InAlO3 (R3c) | MACE-MPA-0+D3(BJ) (machine-learned potential) | enthalpy of formation -2.48 eV atom⁻¹
ordered Mg$_{0.5}$Cd$_{0.5}$Se (#122) | DFT (PBEsol) | enthalpy of formation -0.88 eV atom⁻¹